Simulation summary

compound  space group  method  cell volume per atom [Å³/atom]
B6 Li1 Na5 O12  P1  r2SCAN  8.3
LiAl(SO₃)₂·10H₂O  P1  r2SCAN+rVV10  7.8